First-principles data

According to DFT-LDA, Li2IrBr5Cl [P1] has a near-Fermi-level density of states (DOS, window half-width ≈ 0.4 eV) of 0.649 states/eV per atom.
According to MACE-MPA-0 (machine-learned potential), the (100) surface plane of CaCo₂SiP [#107] (3.8 Å thick) has a surface formation energy of 1.52 J/m2.
At the HSE level, Mg₂SnO₄ [#36] shows a calculated E_gap of 4.33 eV.
According to r²SCAN, the (110) surface plane of TiTa₂C₂ [#15] (4.4 Å thick) has a mean nearest-neighbour distance of 2.073 Å, a film thickness measured between the outermost atomic centers of 3.522 Å and a min. internuclear distance of 2.008 Å.
According to GGA-PBEsol, the (101̄0) surface plane of MgPdGa [#189] (21.3 Å thick) has a calculated E_gap of 0.00 eV.
At the r²SCAN level, the (001) surface plane of Ir₈Pd [#139] (7.7 Å thick) shows an E_vac − EF of 5.58 eV.
At the HSE12s level, the (110) surface plane of Au₄Ag₄Sn [#139] (18.9 Å thick) (remark: doubtful) shows a near-Fermi-level density of states (DOS, window half-width ≈ 0.2 eV) of 0.239 states/eV per atom.
According to GGA-PBEsol, a neutral missing K atom (site 1 of 2) in KFeSSe [#3] (pure-element reservoirs, 48-atom supercell) has an energy of formation of 2.55 eV.
According to GGA-PBEsol, a neutral missing vanadium atom (site 1 of 2) in V₄Mo₅ [#12] (36-atom simulation cell) has a near-Fermi-level density of states (DOS, window half-width ≈ 0.4 eV) of 0.763 states/eV per atom.
At the OFR2 level, Hf incorporated on the Ta sublattice in wolframite-type ScTaO₄ (25% Hf doping) shows a total spin moment ms of the cell of 1 μ_B and a largest local spin magnetic moment μ_spin of 0.123 μ_B.
At the r²SCAN+D3(BJ) level, Sb incorporated on the Se sublattice (site 3 of 7) in Ta₂W₂SSe₇ [#156] (1 in every 21 substituted) shows an a-axis length of 3.362 Å, a c lattice constant of 25.84 Å, an average distance from the dopant site to its 3 nearest neighbors of 2.748 Å and a per-atom volume change ΔV/V0 of 0.633 %.
At the r²SCAN level, a neutral missing Ga atom in SrGaSi [#109] (30-atom simulation cell) shows a near-Fermi-level density of states (DOS, window half-width ≈ 0.4 eV) of 0.387 states/eV per atom.
According to DFT-LDA, the (100) surface of Cd3Zn2S3Se2 [Imm2] (6.0 Å film) has a CBM depth below vacuum of 4.28 eV.
At the PBEsol+SOC level, Ba₂EuReO₆ [#225] (remark: not the ground state) shows a calculated E_gap of 0.00 eV.
According to r²SCAN+rVV10, a 2D form of MnNiS₄ [#12] (2-layer) has a net spin moment of 0.50 μ_B/atom.
At the r²SCAN level, the (110) surface plane of ScAgCuIn [#216] (11.5 Å thick) shows a surface formation energy of 1.27 J/m2.